First-principles data

Mg6MnFeO8 [P4/mmm] by r2SCAN+U shifted to the HSE06 gap => refractive index at long wavelengths 1.84, electronic permittivity 3.38, refractive index at 589 nm 1.87, birefringence at long wavelengths 0.009, birefringence at 589 nm 0.012, Abbe number 36
Au1 Cu3 [Pmmn] by r²SCAN => absorption of a small sphere in water (400 to 700 nm) 24 μm²/μm³, absorption of a small sphere in water (700 to 1350 nm) 3.3 μm²/μm³
Ac2 K3 O6 Pu1 [C2/m] by r²SCAN => sizes of spin moments (with spin-orbit coupling, Pu) 4.25 μB
Hf3 N4 Zr1 [P6_3/mmc] by r²SCAN => plasma frequency 3.95 eV, rms Fermi velocity 5.89 ×10⁵ m/s, resistivity times mean free path 20.3 ×10⁻¹⁶ Ω m², lowest plasma frequency 3.80 eV, highest plasma frequency 4.24 eV, resistivity times mean free path along best axis 19.6 ×10⁻¹⁶ Ω m²